PBEsol predicts that a (101)-oriented theta-Al2Cu surface (5.6 Å film) has a surface energy of 1.31 J/m². r2SCAN gives a (11-20)-oriented InO4ScZn surface (R3m, no. 160) (8.5 Å film) (remark: doubtful: it includes the strain energy of another functional's geometry) a surface energy of 1.22 J/m². MACE-MPA-0 (machine-learned potential) predicts that a (001)-oriented Bi2In2Ni3 surface (C2/m, no. 12) (5.2 Å film) has a surface energy of 0.30 J/m². LDA predicts that the (001) surface of Ti4VN5 (Immm) (7.4 Å film) (remark: doubtful: it includes the strain energy of another functional's geometry) has a surface energy of 3.32 J/m². LDA gives a (100)-oriented Bi2O2S surface (I4/mmm, no. 139) (7.6 Å film) a surface energy of 0.69 J/m². LDA predicts that a (010)-oriented Cl5K4Na surface (Immm, no. 71) (12.3 Å film) (remark: doubtful: it includes the strain energy of another functional's geometry) has a surface energy of 0.21 J/m². PBE predicts that the (11-20) surface of TiMoC (P3m1) (7.5 Å film) has a surface energy of 2.97 J/m². PBE+D4 predicts that a (110)-oriented AgLi3 surface (Fm-3m, no. 225) (6.8 Å film) (remark: doubtful: it includes the strain energy of another functional's geometry) has a surface energy of 0.70 J/m².